Computed values

Calculations on a neutral missing Ga atom in stannite-type CuZn2GaSe4 (calculated in a cell of 32 atoms) with PBEsol yield a mean radial shift ⟨Δr⟩ of the defect's first neighbours (negative if inward) of -0.153 Å and a maximum host-atom displacement of 0.155 Å.
With r2SCAN, we obtain for neutral antisite Al on the P sublattice (site 3 of 3) in Ga4Al2P3As3 (space group P3m1) (calculated in a cell of 36 atoms) a mean radial shift ⟨Δr⟩ of the defect's first neighbours (negative if inward) of 0.123 Å and a maximum host-atom displacement of 0.205 Å.
With PBE, we obtain for neutral antisite Lu on the Co sublattice in lutetium cobalt manganese silicide LuCoMnSi2 (space group I-4m2) (calculated in a cell of 25 atoms) (remark: doubtful) a mean radial shift ⟨Δr⟩ of the defect's first neighbours (negative if inward) of 0.260 Å and a maximum host-atom displacement of 0.271 Å.
With PBE, we obtain for neutral antisite Sb on the Ga sublattice in gallium antimonide GaSb (calculated in a cell of 32 atoms) a mean radial shift ⟨Δr⟩ of the defect's first neighbours (negative if inward) of 0.259 Å and a maximum host-atom displacement of 0.259 Å.
With PBEsol, we obtain for a neutral Ga-on-As antisite (site 2 of 3) in Ga2AsSb (space group Pmm2) (24-atom cell) a mean radial shift ⟨Δr⟩ of the defect's first neighbours (negative if inward) of -0.022 Å and a maximum host-atom displacement of 0.054 Å.
Calculations on a neutral missing Fe atom in indium iron oxide InFeO3 (space group P63/mmc) (calculated in a cell of 30 atoms) with PBEsol yield a mean radial shift ⟨Δr⟩ of the defect's first neighbours (negative if inward) of 0.289 Å and a maximum host-atom displacement of 0.403 Å.
With PBEsol, we obtain for a neutral Zn vacancy (site 1 of 2) in Sc3Zn2InO8 (space group Cm) (28-atom cell) a mean radial shift ⟨Δr⟩ of the defect's first neighbours (negative if inward) of 0.236 Å and a maximum host-atom displacement of 0.302 Å.
With LDA, we obtain for a neutral missing B atom in Mo2CB (space group R-3m) (calculated in a cell of 28 atoms) a mean radial shift ⟨Δr⟩ of the defect's first neighbours (negative if inward) of 0.093 Å and a maximum host-atom displacement of 0.114 Å.
With r2SCAN, we obtain for a neutral Se vacancy in Cd4Se3S (space group Pm-3m) (32-atom cell) a mean radial shift ⟨Δr⟩ of the defect's first neighbours (negative if inward) of 0.066 Å and a maximum host-atom displacement of 0.093 Å.
Calculations on a neutral In-on-Ga antisite (site 1 of 3) in InGa3SeS3 (space group P3m1) (32-atom cell) with PBE+D3(BJ) yield a mean radial shift ⟨Δr⟩ of the defect's first neighbours (negative if inward) of 0.120 Å and a maximum host-atom displacement of 0.233 Å.
With rVV10, we obtain for a neutral missing I atom (site 2 of 5) in Ge3BrI5 (space group P3m1) (calculated in a cell of 36 atoms) a mean radial shift ⟨Δr⟩ of the defect's first neighbours (negative if inward) of -0.210 Å and a maximum host-atom displacement of 0.470 Å.
With PBE, we obtain for neutral antisite Ca on the Sr sublattice in strontium calcium copper oxide SrCaCu2O4 (space group P4/mmm) (calculated in a cell of 32 atoms) a mean radial shift ⟨Δr⟩ of the defect's first neighbours (negative if inward) of -0.069 Å and a maximum host-atom displacement of 0.072 Å.
Calculations on a neutral missing S atom in SnGeSSe (space group R3m) (calculated in a cell of 28 atoms) with PBEsol yield a mean radial shift ⟨Δr⟩ of the defect's first neighbours (negative if inward) of -0.128 Å and a maximum host-atom displacement of 0.200 Å.
With PBE, we obtain for a neutral O vacancy in Bi2O2Se (space group I4/mmm) (25-atom cell) a mean radial shift ⟨Δr⟩ of the defect's first neighbours (negative if inward) of -0.037 Å and a maximum host-atom displacement of 0.042 Å.
Calculations on neutral antisite Zr on the Mo sublattice in zirconium molybdenum sulfide ZrMoS4 (space group P-6m2) (calculated in a cell of 24 atoms) with PBE+D3(BJ) yield a mean radial shift ⟨Δr⟩ of the defect's first neighbours (negative if inward) of 0.089 Å and a maximum host-atom displacement of 0.095 Å.
With PBE, we obtain for a neutral missing Ga atom (site 2 of 3) in InGa3As2Sb2 (space group P3m1) (biaxially strained by +1.6% in the (0001) plane, cell of 32 atoms) a mean radial shift ⟨Δr⟩ of the defect's first neighbours (negative if inward) of -0.256 Å and a maximum host-atom displacement of 0.331 Å.